| Compound | Symmetry | Case | Method | Result |
|---|---|---|---|---|
| monoclinic Ge1 O4 Si1 | P21 | m/n superlattice, m = 4, n = 4 | HSE06 hybrid DFT | hole eff. mass (directional harmonic avg.) 3.495 m₀ |
| Mg2TiGeO6 | C2/m | 1 + 1 superlattice | r2SCAN meta-GGA | volume per atom 9.4 Å³ per atom |